Within DFT-HSE06, cubic InAlO3 (Pm-3m, cubic) is found to have a theoretical band-gap energy of 0.00 eV. Within DFT (LDA), tetragonal CdSnZn2Te4 (I-4, tetragonal) ([001] axis strained uniaxially by +0.75%) is found to have a theoretical band-gap energy of 0.23 eV. Within DFT-HSE06, tetragonal Ta4Nb4NiPd3 (I4mm, tetragonal) (P = 1.5 GPa) is found to have a theoretical band-gap energy of 0.00 eV. rhombohedral Al2B3N5 (R3m, rhombohedral) (under biaxial strain of -2.25% in the (0001) plane) was studied in DD-RSH-CAM, where its theoretical band-gap energy equals 4.58 eV. CdBe2S3 (I-4m2) was studied in HSE03, where its theoretical band-gap energy equals 3.60 eV. Within DFT-HSE06, rhombohedral ScGaAl2N4 (R3m, rhombohedral) is found to have a theoretical band-gap energy of 3.91 eV. cubic Ba2CrSbO6 (Fm-3m, cubic) (under biaxial strain of +1.5% in the (111) plane) was studied in PBE0, where its theoretical band-gap energy equals 3.43 eV. Within r²SCAN+SOC, monoclinic In3Ga3Sb2P4 (Cm, monoclinic) (under biaxial strain of -0.8% in the (001) plane) is found to have a theoretical band-gap energy of 0.37 eV. Within DFT (LDA), Mg2Ag6B (Fm-3m) is found to have a theoretical band-gap energy of 0.00 eV. Within DFT-HSE06, monoclinic Y2C3N6 (C2/m, monoclinic) (under biaxial strain of -4.5% in the (001) plane) is found to have a theoretical band-gap energy of 3.38 eV. Within DFT-HSE06, orthorhombic TaNbP2 (Pmm2, orthorhombic) (+1.5% equibiaxial strain in (010), other strain components zero) is found to have a theoretical band-gap energy of 0.00 eV. rhombohedral Hg4BeSeTe4 (R3m, rhombohedral) was studied in N12, where its theoretical band-gap energy equals 0.00 eV.